First-principles data

Calculations on gaseous BF3(OH2) (name: aquatrifluoroboron) with ωB97X-D3(BJ) yield a largest F-B-O angle of 102 degrees. With harmonic transition-state theory on r²SCAN+rVV10//rev-vdW-DF2, we obtain for the loss of one H atom from adsorbed CH3CHCHCH2 to the Rh(211) surface, leaving CH2CHCHCH2* and H* (remark: the same calculation in rev-vdW-DF2 missed its lab check on barriers; the slab's lower magnetic state isn't used) a log10 of the forward rate constant in s⁻¹ (200 °C) of 11.5, a log10 of the forward rate constant in s⁻¹ (300 °C) of 11.6, a log10 of the forward rate constant in s⁻¹ (400 °C) of 11.8 and a log10 of the backward rate constant in s⁻¹ (300 °C, per site at unit coverages) of 6.9. With LAK on r²SCAN geometries, we obtain for an O atom (neighbours Zn at 1.89 Å (which has 4 O), Zn at 1.95 Å (5 O), In at 2.02 Å (5 O); 3.09 Å from the defect) at an O vacancy (charge +2; the missing O was bonded to 1 In, 1 Ga and 2 Zn; nearest metals In at 2.4 Å, Zn at 2.4 Å, Ga at 2.6 Å, Zn at 3.0 Å and Zn at 3.2 Å) in a-InGaZnO4 (cooling rate 270 K/ps) (remark: such values missed their lab check; a learned potential made the glass) a quadrupole coupling C_Q of ¹⁷O of 3.55 MHz and a field-gradient asymmetry η of 0.70. Calculations on the aqueous conversion of [SnCl2(H2O)2] (seesaw, singlet) to [SnCl2(H2O)] (trigonal pyramidal, singlet) (H₂O(l) used to balance the equation) with r²SCAN-D4/SMD//B3LYP-D4 with no outer waters (remark: not checked against measurements) yield a standard Gibbs energy change at 25 °C of -1.3 kJ/mol. With PBEsol + a Boltzmann size-effect model, we obtain for hexagonal rhenium diboride in P63/mmc (monocrystalline, zero surface specularity, mean over crystallographic orientations) (remark: not checked against measurements; its bulk resistivity comes from a calculation that missed its lab check) a square-wire resistivity at 295 K (5 nm wide) of 37.0 μΩ cm, a square-wire resistivity at 295 K (10 nm wide) of 22.8 μΩ cm, a square-wire resistivity at 295 K (20 nm wide) of 15.6 μΩ cm and a square-wire resistivity at 295 K (50 nm wide) of 11.4 μΩ cm. With HSE06 on r²SCAN geometries, we obtain for an O atom (neighbours Zn at 2.06 Å (which has 4 O), In at 2.09 Å (6 O), In at 2.22 Å (5 O), In at 2.29 Å (7 O); 3.32 Å from the defect) at an O vacancy (charge +1; the missing O was bonded to 1 In and 2 Zn; nearest metals In at 2.0 Å, Zn at 2.1 Å, Zn at 2.2 Å, In at 3.3 Å and Ga at 3.5 Å) in amorphous In-Ga-Zn oxide (In:Ga:Zn = 3:1:2) (remark: not checked against measurements; a learned potential made the glass; this form is never the stable one in HSE06) an isotropic ¹⁷O hyperfine coupling of -29.6 MHz, a principal ¹⁷O hyperfine value (smallest in size) of -21.6 MHz, a principal ¹⁷O hyperfine value (middle in size) of -21.8 MHz and a principal ¹⁷O hyperfine value (largest in size) of -45.2 MHz. Calculations on a 3-atom Ir cluster on bare bixbyite In2O3(111) (lowest-energy isomer located, incl. any surface reaction) with GGA-PBEsol (remark: the same calculation in r2SCAN+rVV10 missed its lab check; it reacts with the surface, and a lower structure may well be missing) yield a binding energy per atom against isolated adatoms (positive if bound) of 0.92 eV, an energy per atom relative to the bulk metal of 2.03 eV and a binding energy per atom against free atoms (positive if bound) of 6.34 eV. With r²SCAN+rVV10, we obtain for initially pristine α-Al2O3(0001) with HF adsorbed at 15.3 nm⁻² (1.37 nm^2 surface supercell) (remark: a rebuilt layer, which a real surface needn't reach) a shift of the vacuum level from the unmodified surface (against the potential deep in the slab) of 1.19 eV. Calculations on Ag diffusion along the Σ5 (210)[001] symmetric tilt grain boundary in fcc Cu with RPBE (remark: the same calculation in r2SCAN missed its lab check) yield a migration barrier of the pair of substitutional Ag and a vacancy on Cu sites (along [001]) of 0.95 eV, a migration barrier of the pair of substitutional Ag and a vacancy on Cu sites (along [1-20]) of 0.95 eV, a migration barrier of the Ag interstitial or interstitialcy (along [001]) of 1.14 eV and a migration barrier of the Ag interstitial or interstitialcy (along [1-20]) of 1.23 eV. Calculations on the ReO2Cl + Cl channel of gas-phase ReO2Cl2 dissociation with B2GP-PLYP-D3(BJ)//ωB97X-D3(BJ) (remark: not checked against measurements) yield a bond dissociation energy at 0 K of 3.22 eV. With PBE0-D3(BJ), we obtain for the gas-phase reaction Al(CH3CH(CH2)CH3)Cl2 → AlHCl2 + CH3C(CH2)CH3 a magnitude of the transition state's imaginary frequency of 652 cm-1, a C-H distance in the transition state (breaking bond) of 1.732 Å, a Al-C distance in the transition state (breaking bond) of 2.044 Å and a Al-H distance in the transition state (forming bond) of 1.654 Å. Calculations on a substitutional Sb impurity at the N site in α-gallium nitride (charge +2, spin 1, about C1 symmetry, nucleus: N with 4 Ga at 1.91 to 1.98 Å, 3.16 Å from the atom with the most spin) with r²SCAN on HSE06 geometries (remark: the ground state is unsure) yield a quadrupole coupling eQVzz/h of ¹⁴N of 0.68 MHz and a net spin on the atom (in its Voronoi cell) of 0.107 electrons. With LDA, we obtain for tetragonal P42/nmc HfO2 with Lu and Ta substituting 6.25% and 6.25% of the cations, respectively (stress-free, Hf28Lu2Ta2O64 SQS supercell, one configuration) (remark: the same calculation in r2SCAN+rVV10 missed its lab check; the tetragonal cell is distorted, and is tetragonal only on average) an energy relative to the polar Pca21 phase of 57.6 meV per formula unit. Calculations on the Se + Bi system (two neutral atoms in free space) (lowest electronic state obtained, classical binary collision, repulsive part of the potential only, energy in the centre-of-mass frame) with scalar-relativistic r²SCAN (remark: not checked against measurements) yield a momentum-transfer cross section (at 100 eV) of 5.31 Å², a momentum-transfer cross section (at 300 eV) of 3.41 Å², a momentum-transfer cross section (at 1000 eV) of 1.94 Å² and a momentum-transfer cross section (at 3000 eV) of 1.06 Å². Calculations on the gas-phase reaction Te(SiMe3)Cl → TeCl + SiMe3 with ωB97M-V//PBE0-D3(BJ) (remark: spin-orbit coupling is treated only roughly) yield a bond dissociation enthalpy at 298 K of 278.3 kJ/mol, a Gibbs energy of reaction at 298 K and 1 bar of 232 kJ/mol, a Gibbs energy of reaction at 500 K and 1 bar of 199 kJ/mol and a Gibbs energy of reaction at 700 K and 1 bar of 166 kJ/mol. Calculations on SiH3Cl adsorbed on bare W(110) (coverage 0.88 per nm², intact) with r²SCAN+rVV10 (remark: at best metastable, as a reacted form is lower in r2SCAN+rVV10) yield a shortest bond from adsorbate Si to surface W of 2.50 Å, a shortest bond from adsorbate H to surface W of 1.81 Å, a largest change in Si-H bond length on adsorption of 0.259 Å and a largest change in Si-Cl bond length on adsorption of -0.005 Å. With harmonic transition-state theory on optB88-vdW//rev-vdW-DF2, we obtain for the reaction Ti(CH3CH(CH3)O)4* → Ti(CH3CH(CH3)O)3(CH3C(CH3)O)* + H* on Si-terminated C54-TiSi2(111) (remark: the same calculation in rev-vdW-DF2 missed its lab check on barriers; DFT didn't follow the whole path) a log10 of the forward rate constant in s⁻¹ (200 °C) of 2.4, a log10 of the forward rate constant in s⁻¹ (300 °C) of 4.2, a log10 of the forward rate constant in s⁻¹ (400 °C) of 5.5, a log10 of the backward rate constant in s⁻¹ (300 °C, per site at unit coverages) of 9.1 and a log10 of the reaction probability per collision from the gas (300 °C) of -0.1. With r²SCAN+rVV10, we obtain for a single Ag adatom at an A step (with a square microfacet) of Ag(111) a distance to the nearest Ag atom (at the step's foot) of 2.74 Å, a Bader charge (at the step's foot) of 0.00 e and a magnitude of its Hirshfeld spin moment (at the step's foot) of 0.00 μB. With HSE06, we obtain for diffusion of the Al interstitial or interstitialcy along the Σ13 (510)[001] symmetric tilt grain boundary in diamond-cubic Si (with charge +1) (remark: not checked against measurements; no finite-size charge correction; not relaxed in its magnetic state) a migration barrier in the easiest direction minus the bulk's of 0.25 eV. Calculations on the gas-phase reaction AlMe2Cl(AsH3) → AlMe2Cl + AsH3 with PBE0-D3(BJ) (remark: this method missed its lab check) yield a bond dissociation enthalpy at 298 K of 42.9 kJ/mol and a reaction entropy at 298 K and 1 bar of 139 J/(mol K). With ωB97M-V//PBE0-D3(BJ), we obtain for the gas-phase reaction Si(SiMe3)Cl3 → SiCl3 + SiMe3 a bond dissociation enthalpy at 298 K of 354.7 kJ/mol, a Gibbs energy of reaction at 298 K and 1 bar of 300 kJ/mol, a Gibbs energy of reaction at 500 K and 1 bar of 261 kJ/mol and a Gibbs energy of reaction at 700 K and 1 bar of 222 kJ/mol. Calculations on a 3-atom rhodium cluster supported on β-Si3N4(10-10) bearing 4.5 NH2 and 4.5 NH per square nanometre (unreacted on the surface) with r²SCAN+rVV10 (remark: this method missed its lab check; may include a change of the surface itself; the program warned about an electronic state; the flat form isn't level) yield an energy of the heaped or upright form less the flat-lying form of 0.06 eV. Calculations on an anti-aligned PtS2-on-H-MoTe2 bilayer in the AbA BaC registry (site letters run upward, cations lowercase and anions uppercase, layers constrained to equal in-plane lattice constants) with rev-vdW-DF2 (remark: not checked against measurements) yield an electrostatic potential step (vacuum above minus below) of -334.6 mV, an interlayer shear mode of rigid layers of 16.8 cm-1 and an interlayer breathing mode of rigid layers of 28.9 cm-1. Calculations on V_O with added Cl near the a-SiO2/a-InGaZnO4 interface (a-InGaZnO4 side of interface 2, d = 0.7 Å) with HISS (remark: one site in one model; shallow levels aren't counted) yield a stable charge across the gap of amorphous InGaZnO4 of 1 e. Calculations on the gas-phase reaction TeFCl → TeCl + F with ωB97M-V//PBE0-D3(BJ) (remark: spin-orbit coupling is treated only roughly) yield a bond dissociation enthalpy at 298 K of 341.3 kJ/mol, a Gibbs energy of reaction at 298 K and 1 bar of 308 kJ/mol, a Gibbs energy of reaction at 500 K and 1 bar of 284 kJ/mol and a Gibbs energy of reaction at 700 K and 1 bar of 261 kJ/mol. With DD-RSH-CAM, we obtain for a substitutional N impurity at the Si site in β-molybdenum disilicide (remark: this charge state isn't settled) a distance from the N atom to its nearest neighbour, Si (charge -1) of 1.72 Å, a displacement of the N atom from the lattice site (charge -1) of 1.20 Å, a distance from the N atom to its nearest neighbour, Si (charge -3) of 1.72 Å, a displacement of the N atom from the lattice site (charge -3) of 1.80 Å, a distance from the N atom to its nearest neighbour, Si (charge -5) of 1.73 Å and a displacement of the N atom from the lattice site (charge -5) of 1.74 Å. With HSE06 ΔSCF on r²SCAN geometries, we obtain for a Zn atom (with a share of the trapped electrons; neighbours O at 1.94, 2.08 and 2.14 Å; nearest metal Zn at 2.49 Å; 3.65 Å from the defect) at interstitial H (charge -1; as a hydroxyl; nearest metals Zn at 2.5 Å, Ga at 2.6 Å, Zn at 2.6 Å, Zn at 2.6 Å and Zn at 2.6 Å) in a-Ga-Zn-O (cation ratio Ga:Zn = 1:1) (remark: not checked against measurements; a learned potential made the glass; it may ionize in a larger cell; metals trap two of the electrons, and in HSE06 such forms are almost never as stable as charge +1; includes a lasting rearrangement of the glass; without the cell's charged background, about 0.2 eV higher per unit of positive charge) a core-level Zn 2p binding-energy shift (relative to its element's mean in the defect-free film) of -0.79 eV. With ωB97X-D3(BJ), we obtain for gaseous CaBr (name: calcium monobromide) a zero-point energy of 0.019 eV and a harmonic wavenumber of 312 cm-1. With r²SCAN, we obtain for an O atom (bonded to 3 In and 1 Zn at 2.12 to 2.25 Å) in amorphous In-Ga-Zn-O (In:Ga:Zn = 2:2:1) (defect-free quenched configuration #8) (remark: such values missed their lab check; a learned potential made the glass) a quadrupole coupling C_Q of ¹⁷O of 2.38 MHz and a field-gradient asymmetry η of 0.83. With PBE0-D3(BJ), we obtain for the gas-phase reaction Zr(nPr)(NMe2)3 → ZrH(NMe2)3 + propene (remark: not checked against measurements) a reaction enthalpy at 298 K of 117.3 kJ/mol and a reaction entropy at 298 K and 1 bar of 168 J/(mol K). Calculations on an O atom (bonded to 3 In and 1 Zn; 3.13 Å from the defect) at an O vacancy (charge 0; the missing O was bonded to 2 In and 2 Zn; nearest metals Zn at 1.6 Å, In at 1.9 Å, In at 2.2 Å, Zn at 2.4 Å and In at 3.5 Å) in amorphous In-Ga-Zn-O (In:Ga:Zn = 2:1:1) with LAK on r²SCAN geometries (remark: such values missed their lab check; a learned potential made the glass) yield a quadrupole coupling C_Q of ¹⁷O of 1.47 MHz. With r²SCAN, we obtain for an In atom (bonded to 6 O; 3.72 Å from the defect) at an O vacancy (charge +2; the missing O was bonded to 2 Ga and 1 Zn; nearest metals Zn at 1.6 Å, Ga at 2.4 Å, Ga at 2.7 Å, Zn at 3.5 Å and Ga at 3.5 Å) in amorphous In-Ga-Zn-O (In:Ga:Zn = 2:3:1) (remark: not checked against measurements; a learned potential made the glass; without the cell's charged background, about 0.2 eV higher per unit of positive charge; with the core hole its sign may differ) an initial-state In 1s binding-energy shift (relative to its element's mean in the defect-free film) of 0.08 eV and an initial-state In 1s binding-energy shift (relative to the same atom without the defect) of 0.14 eV.